crystal & space group & case & functional & remark & result \\
\hline
(OH + H)/Si(100)-(2×1) (one pair per dimer, all OH on one side of the row) & - & C atom (in C12H33HfN4; bonded to 3 H and N; one of 4 alike) of reacted Hf(NEtMe)4 (turned into C12H33HfN4 (with H from the slab, on O)), adsorbed at an areal density of 0.42/nm² & r²SCAN on r²SCAN+rVV10 geometries & other products may be lower & Bader charge on C in the ground state 0.32 e; final-state partial charge on C from Bader analysis, including the charge of the core hole -0.80 e; number of electrons gained by the adsorbate on core-hole formation from Bader analysis, which overestimates the charge transfer 0.10; max–min spread in initial-state C 1s chemical shifts among like atoms 0.65 eV \\
gaseous butanol (BuOH) & - & C atom (bonded to 2 H and 2 C; C-C 1.52 Å), one molecule in free space & r²SCAN on r²SCAN+rVV10 geometries & - & Bader charge on C in the ground state 0.11 e; final-state partial charge on C from Bader analysis, including the charge of the core hole -1.06 e \\
bare Ru(0001) surface & - & C atom (in CH3O2S; bonded to 3 H and S) of reacted MeSO3H (split into CH3O2S (on Ru) and OH (on Ru)), adsorbed at an areal density of 0.99/nm² & r²SCAN on r²SCAN+rVV10 geometries & other products may be lower & Bader charge on C in the ground state -0.19 e; final-state partial charge on C from Bader analysis, including the charge of the core hole -1.17 e; number of electrons gained by the adsorbate on core-hole formation from Bader analysis, which overestimates the charge transfer 0.62 \\
clean m-ZrO2(-111) & - & C atom (bonded to 3 H and Si; one of 6 alike) of intact adsorbed SiMe3(NHSiMe3), adsorbed at an areal density of 0.75/nm² & r²SCAN on r²SCAN+rVV10 geometries & at best metastable, as a reacted form is lower & Bader charge on C in the ground state -0.77 e; final-state partial charge on C from Bader analysis, including the charge of the core hole -1.38 e; number of electrons gained by the adsorbate on core-hole formation from Bader analysis, which overestimates the charge transfer 0.11; max–min spread in initial-state C 1s chemical shifts among like atoms 0.62 eV \\
bare Rh(111) surface & - & C atom (bonded to 2 C and N, and to Rh of the surface) of intact adsorbed aniline, adsorbed at an areal density of 1.01/nm² & r²SCAN on r²SCAN+rVV10 geometries & - & Bader charge on C in the ground state 0.25 e; final-state partial charge on C from Bader analysis, including the charge of the core hole -0.81 e; number of electrons gained by the adsorbate on core-hole formation from Bader analysis, which overestimates the charge transfer 0.90 \\
SiO2(101) (α-cristobalite, single SiOH: 4.9 nm⁻²) & - & C atom (in C8H19MoN2O; bonded to N and 3 C; one of 2 alike) of the adsorbed product of the step O-Mo(NtBu)2(NMe2)* + H2O → O-Mo(NtBu)2(OH)* + HNMe2 (earlier: Mo(NtBu)2(NMe2)2 binds at O-H and loses NMe2 as HNMe2), adsorbed at an areal density of 0.61/nm² & r²SCAN on r²SCAN+rVV10 geometries & the product may have lower forms & Bader charge on C in the ground state 0.47 e; final-state partial charge on C from Bader analysis, including the charge of the core hole -0.68 e; number of electrons gained by the adsorbate on core-hole formation from Bader analysis, which overestimates the charge transfer 0.11; max–min spread in initial-state C 1s chemical shifts among like atoms 0.28 eV \\
clean TiN(100) & - & C atom (in C4F5; bonded to 2 C and F) of reacted hexafluorobutadiene (split into C4F5 (on Ti) and F (on Ti)), adsorbed at an areal density of 0.86/nm² & r²SCAN on r²SCAN+rVV10 geometries & other products may be lower & Bader charge on C in the ground state 0.51 e; final-state partial charge on C from Bader analysis, including the charge of the core hole -0.66 e; number of electrons gained by the adsorbate on core-hole formation from Bader analysis, which overestimates the charge transfer 0.71 \\
gaseous tris(ethylcyclopentadienyl)yttrium (Y(EtCp)3) & - & C atom (bonded to 3 C and Y; one of 3 alike), one molecule in free space & r²SCAN on r²SCAN+rVV10 geometries & - & Bader charge on C in the ground state -0.17 e; final-state partial charge on C from Bader analysis, including the charge of the core hole -1.28 e \\
amorphous Al2O3 with 7.2 OH per nm² & - & C atom (bonded to H and 2 C) of intact adsorbed hexafluoroacetylacetone (enol), coverage 0.90 per nm² & r²SCAN on r²SCAN+rVV10 geometries & one small patch, and a learned potential made the glass; the surface is metastable, as it has a lower form; less sure, as electrons probably drifted into a level that the hole pulls down & final-state partial charge on C from Bader analysis, including the charge of the core hole -1.22 e; number of electrons gained by the adsorbate on core-hole formation from Bader analysis, which overestimates the charge transfer 0.15 \\
bare W(110) surface & - & C atom (in C10H9ClHf; bonded to H, 2 C and Hf; one of 7 alike) of reacted HfCp2Cl2 (split into C10H9ClHf (on W), H (on W) and Cl (on W)), adsorbed at an areal density of 0.88/nm² & r²SCAN on r²SCAN+rVV10 geometries & other products may be lower; a charge-transfer final state, so the main line may lie higher & final-state partial charge on C from Bader analysis, including the charge of the core hole -1.29 e; number of electrons gained by the adsorbate on core-hole formation from Bader analysis, which overestimates the charge transfer 0.80 \\
4H-SiC & P63mc & F on C's site next to P on C's site, 4H polytype, charge 0, on the C site with 4 Si at 1.89 Å & r2SCAN & - & Bader charge of one C atom 3.9 Å from the defect center (lower value of the 2 types at that distance) -2.77 e; Bader charge of one C atom 3.9 Å from the defect center (higher value of the 2 types at that distance) -2.67 e; Bader charge on a single C atom at 4.1 Å from the defect centre -2.75 e; Bader charge of one C atom 4.4 Å from the defect center (lower value of the 2 types at that distance) -2.74 e; Bader charge of one C atom 4.4 Å from the defect center (higher value of the 2 types at that distance) -2.66 e; Bader charge on a single C atom at 4.9 Å from the defect centre -2.74 e \\
surface-hydroxylated m-HfO2(-111) (2.3 OH_t and 2.3 OH_br per nm²) & - & C atom (bonded to 3 H and C; one of 6 alike) of intact adsorbed SiH2(NHtBu)2, adsorbed at an areal density of 0.76/nm² & r²SCAN on r²SCAN+rVV10 geometries & - & Bader charge on C in the ground state 0.01 e; final-state partial charge on C from Bader analysis, including the charge of the core hole -1.08 e; number of electrons gained by the adsorbate on core-hole formation from Bader analysis, which overestimates the charge transfer 0.12; max–min spread in initial-state C 1s chemical shifts among like atoms 0.31 eV \\
clean β-Ga2O3(010) surface & - & C atom (in C5HF6O2; bonded to H and 2 C, and to Ga of the surface) of reacted hexafluoroacetylacetone (enol) (split into C5HF6O2 (on Ga and O) and H (on O)), adsorbed at an areal density of 0.73/nm² & r²SCAN on r²SCAN+rVV10 geometries & the surface is metastable, as it has a lower form; other products may be lower & Bader charge on C in the ground state -0.27 e; final-state partial charge on C from Bader analysis, including the charge of the core hole -1.17 e; number of electrons gained by the adsorbate on core-hole formation from Bader analysis, which overestimates the charge transfer 0.37 \\
Mo(110), with half a layer of O in threefold hollows (2×1) & - & C atom (in C2H5O; bonded to 2 H, O and C) of reacted Si(OEt)4 (split into C6H15O3Si (on Mo and O) and C2H5O (on Mo)), coverage 0.89 per nm² & r²SCAN on r²SCAN+rVV10 geometries & other products may be lower & Bader charge on C in the ground state 0.41 e; final-state partial charge on C from Bader analysis, including the charge of the core hole -0.65 e; number of electrons gained by the adsorbate on core-hole formation from Bader analysis, which overestimates the charge transfer 0.45 \\
an extra C atom in amorphous Ti42Si8N50 & - & in one cell, at the highest saddle of the easiest endless path, with nearby atoms N 1.33, Ti 2.09, Ti 2.15, Ti 2.22 Å away & r2SCAN & a learned potential made the glass & Bader atomic charge q(C) -0.15 e; C partial volume (approx.) 0.5 Å³; Δr_max over all host atoms (found for Ti) 0.47 angstrom \\
NH2/NH-terminated β-Si3N4(0001) with 6.0 NH2 nm⁻² and 6.0 NH nm⁻² & - & C atom (bonded to H and 2 C; one of 3 alike) of intact adsorbed MgCp2, adsorbed at an areal density of 0.67/nm² & r²SCAN on r²SCAN+rVV10 geometries & partly dissociated, with a bond stretched by over 18% & Bader charge on C in the ground state -0.08 e; final-state partial charge on C from Bader analysis, including the charge of the core hole -1.26 e; number of electrons gained by the adsorbate on core-hole formation from Bader analysis, which overestimates the charge transfer 0.09; max–min spread in initial-state C 1s chemical shifts among like atoms 0.26 eV \\
bare Al(111) surface & - & C atom (bonded to 3 H and N; one of 8 alike) of intact adsorbed Hf(NMe2)4, adsorbed at an areal density of 0.91/nm² & r²SCAN on r²SCAN+rVV10 geometries & the hole is probably overscreened in this small cell & final-state partial charge on C from Bader analysis, including the charge of the core hole -0.81 e; number of electrons gained by the adsorbate on core-hole formation from Bader analysis, which overestimates the charge transfer 0.51 \\
bare Cu(111) & - & C atom (bonded to 2 F and C, and to Cu of the surface; one of 2 alike) of intact adsorbed hexafluorobutadiene, coverage 1.14 per nm² & r²SCAN on r²SCAN+rVV10 geometries & - & Bader charge on C in the ground state 1.04 e; final-state partial charge on C from Bader analysis, including the charge of the core hole 0.25 e; number of electrons gained by the adsorbate on core-hole formation from Bader analysis, which overestimates the charge transfer 0.77 \\
bare Co(0001) surface & - & C atom (in C2H5S; bonded to 3 H and C) of the adsorbed product of the step EtSH → SEt* + H* (EtSH dissociates at a bond to H), adsorbed at an areal density of 1.19/nm² & r²SCAN on r²SCAN+rVV10 geometries & the product may have lower forms; the hole is probably overscreened in this small cell & final-state partial charge on C from Bader analysis, including the charge of the core hole -1.11 e; number of electrons gained by the adsorbate on core-hole formation from Bader analysis, which overestimates the charge transfer 0.49 \\
gaseous (benzene)(1,3-cyclohexadiene)ruthenium (Ru(C6H6)(chd)) & - & C atom (bonded to 2 H and 2 C; one of 2 alike), one molecule in free space & r²SCAN on r²SCAN+rVV10 geometries & - & Bader charge on C in the ground state 0.10 e; final-state partial charge on C from Bader analysis, including the charge of the core hole -1.05 e \\
0.25 ML O(fcc)/Ir(111)-(2×2) & - & C atom (in CH; bonded to H, and to O and Ir of the surface) of reacted CH2 (split into CH (on Ir and O) and H (on Ir)), adsorbed at an areal density of 0.98/nm² & r²SCAN on r²SCAN+rVV10 geometries & other products may be lower & Bader charge on C in the ground state 0.73 e; final-state partial charge on C from Bader analysis, including the charge of the core hole -0.16 e; number of electrons gained by the adsorbate on core-hole formation from Bader analysis, which overestimates the charge transfer 1.58 \\
gaseous bis(N,N'-diisopropylacetamidinato)magnesium (Mg(iPr-amd)2) & - & C atom (bonded to 3 H and C; C-C 1.52 Å; one of 8 alike), one molecule in free space & r²SCAN on r²SCAN+rVV10 geometries & - & Bader charge on C in the ground state -0.03 e; final-state partial charge on C from Bader analysis, including the charge of the core hole -1.13 e; max–min spread in initial-state C 1s chemical shifts among like atoms 0.05 eV \\
gaseous tetramethoxysilane (Si(OMe)4) & - & C atom (bonded to 3 H and O; one of 4 alike), one molecule in free space & r²SCAN on r²SCAN+rVV10 geometries & - & Bader charge on C in the ground state 0.56 e; final-state partial charge on C from Bader analysis, including the charge of the core hole -0.57 e \\
clean MgO(100) & - & C atom (bonded to 3 H and Si; one of 3 alike) of intact adsorbed SiMe3Cl, adsorbed at an areal density of 0.71/nm² & r²SCAN on r²SCAN+rVV10 geometries & at best metastable, as a reacted form is lower & Bader charge on C in the ground state -0.80 e; final-state partial charge on C from Bader analysis, including the charge of the core hole -1.45 e; number of electrons gained by the adsorbate on core-hole formation from Bader analysis, which overestimates the charge transfer 0.09 \\
pristine surface of amorphous InGaZnO4 & - & C atom (in C6H18N3Ti; bonded to 3 H and N; one of 6 alike) of reacted Ti(NMe2)4 (split into C6H18N3Ti (on O and Zn) and C2H6N (on Ga)), adsorbed at an areal density of 0.86/nm² & r²SCAN on r²SCAN+rVV10 geometries & one small patch, and a learned potential made the glass; other products may be lower & Bader charge on C in the ground state 0.25 e; final-state partial charge on C from Bader analysis, including the charge of the core hole -0.81 e; number of electrons gained by the adsorbate on core-hole formation from Bader analysis, which overestimates the charge transfer 0.15; max–min spread in initial-state C 1s chemical shifts among like atoms 0.60 eV \\
2H-aluminium nitride & - & (C_N + V_N) complex, charge +2, atom: C with 4 Al at 1.85 to 1.94 Å, part of the defect & r2SCAN & - & ground-state Bader charge of C -2.87 e \\
Si0.5Ge0.5(100)-(2×1), with one H on each dimer atom & - & C atom (in C4H10Al; bonded to 3 H and C; one of 2 alike) of reacted AlEt3 (split into C4H10Al (on Ge) and C2H5 (on Si)), coverage 0.82 per nm² & r²SCAN on r²SCAN+rVV10 geometries & one random arrangement of the alloy; other products may be lower & Bader charge on C in the ground state -0.03 e; final-state partial charge on C from Bader analysis, including the charge of the core hole -1.09 e; number of electrons gained by the adsorbate on core-hole formation from Bader analysis, which overestimates the charge transfer 0.14; max–min spread in initial-state C 1s chemical shifts among like atoms 0.07 eV \\